Computed values

beryllium chromium nitride (Be3CrN4) (Pmn21, no. 31) by DFT (r2SCAN) => formation energy -0.85 eV per atom
LiCoVO4 (lithium cobalt vanadate) (Imma, no. 74) by a test of r2SCAN+U's magnetic order (no splitting calculated) => mean altermagnetic splitting in HSE06 0.000 eV
SSeTa7Zr (P4/nmm, no. 129) by DFT-PBE => density 12.84 g/cm³, energy above competing phases 49 meV/atom, cohesive energy 7.31 eV/atom, states at Fermi level 0.78 per eV per atom
francium strontium antimonide (FrSrSb) (P4/nmm, no. 129) by r2SCAN+rVV10 => density 4.99 g/cm³, energy above competing phases -58 meV/atom
BaAg2Ge2 (P4/nmm) by DFT (r2SCAN) => calculated band gap 0.00 eV
BrHO3 (Cc, no. 9) by hybrid DFT (HSE06) => calculated least direct gap 5.00 eV
lithium manganese iron sulfide (LiMn3Fe2S6) (C2, no. 5), transition: Curie by PBE force theorem, mean field => mean-field Curie temperature by the force theorem 943 K
LaAuZn intermetallic (Pnma, no. 62) by DFT (r2SCAN) => volume 22.8 Å³ per atom
GaSbO4 (gallium antimonate) (P21/c, no. 14) by DFT (r2SCAN) => volume 10.8 Å³ per atom
silver gold sulfide (AgAuS) (C2/m, no. 12) by r2SCAN+rVV10 => volume 22.3 Å³ per atom
nickel cobalt manganese oxide (NiCoMnO4) (Imma, no. 74) by r2SCAN+U => formation energy -1.56 eV per atom
K2Si2O5 (R3) by DFT (r2SCAN) => density 2.68 g/cm³, cohesive energy 5.52 eV/atom; vs experiment: K2Si2O5 (amorphous): density 2.468 g/cm³
Nb2Ni2In intermetallic (P4/mbm, no. 127) by DFT (r2SCAN) => magnetic moment 0.00 μB per atom
zirconium manganese germanide (ZrMn6Ge6) (Immm, no. 71) by DFT (r2SCAN) => magnetic moment 1.05 μB per atom
FeLiO4Si (Pna21, no. 33) by r2SCAN+U => density 3.00 g/cm³, energy above competing phases 50 meV/atom
barium lead iron oxide (BaPbFe2O5) (C2, no. 5) by DFT (r2SCAN) => magnetic moment 0.00 μB per atom